Computed values

crystal  space group  functional  formation energy [eV per atom]
Zr2RuPtBi2  I-42d  r²SCAN  -0.73
FeAt<sub>2</sub>  Ibam  r2SCAN+rVV10  -0.12
YTiFe<sub>4</sub>  F-43m  r²SCAN  -0.08
Y<sub>5</sub>Pd<sub>6</sub>  Cmmm  r²SCAN  -0.88
Na<sub>2</sub>HgPtI<sub>6</sub>  P1  r2SCAN+rVV10  -0.67
AgTa(AsO4)2  P-3m1  r²SCAN  -1.64
Ca2GaNbO6  P21/c  r²SCAN  -2.97
Cs<sub>2</sub>AgU<sub>3</sub>Se<sub>8</sub>  Cm  r2SCAN+rVV10  -1.34
C<sub>2</sub>H<sub>10</sub>F<sub>7</sub>N<sub>2</sub>Ta  C2/c  r2SCAN+rVV10  -1.51
Ca<sub>4</sub>In<sub>3</sub>  R-3  r²SCAN  -0.51
FeAsSe  P2/m  r²SCAN  -0.19
Ag<sub>6</sub>InBr<sub>12</sub>  R-3  r2SCAN+rVV10  -0.46
RbYHgTe<sub>3</sub>  Cmcm  r2SCAN+rVV10  -1.17
LaNiCuGaSn  P4/nmm  r²SCAN  -0.56
CaNiSn<sub>4</sub>  Cmcm  r²SCAN  -0.28
monoclinic Ba2CuH6O6  P21/c, #14  r2SCAN+U  -1.69
monoclinic MnNa2ScTe4  P2/m, no. 10  r2SCAN+rVV10  -1.04
Sr<sub>2</sub>MgRh<sub>2</sub>  Immm  r²SCAN  -0.31
Sr2CuTiS5  Cmc21  r²SCAN  -1.59
VNiPd<sub>4</sub>  C2/m  r²SCAN  -0.15
CaSn4  Imma  r²SCAN  -0.23
Rh<sub>2</sub>In<sub>2</sub>Ga  P4/mbm  r²SCAN  -0.49
Na3YSc2S6  C2/m  r²SCAN  -2.05
Sc<sub>6</sub>Ni<sub>2</sub>Zn  Immm  r²SCAN  -0.32
K<sub>2</sub>AuPuO<sub>6</sub>  I4/mmm  r²SCAN  -1.78
Pm<sub>6</sub>BiO<sub>12</sub>  R-3  r²SCAN  -3.12
Zr<sub>4</sub>Co<sub>4</sub>Si<sub>7</sub>  I4/mmm  r²SCAN  -0.77
Fe7Ga3  C2/m  r²SCAN  -0.11
Pd<sub>5</sub>BiSe<sub>2</sub>  I4/mmm  r2SCAN+rVV10  -0.27
Mn<sub>2</sub>Co<sub>5</sub>Ga<sub>3</sub>  R-3m  r²SCAN  -0.22
Ca<sub>2</sub>Ir<sub>3</sub>PdSn<sub>4</sub>  P-4m2  r²SCAN  -0.54
Zn<sub>3</sub>Al<sub>9</sub>S<sub>16</sub>  R3m  r²SCAN  -1.17